According to GGA-PBEsol, HfPdRuCu (No. 123) (periodic 1/1 multilayer) has an atomic volume of 14.7 A^3/atom. At the PET-OMat-S (machine-learned potential) level, V2CoNiSi2 (No. 187) (periodic 1/1 multilayer) shows an atomic volume of 11.9 A^3/atom.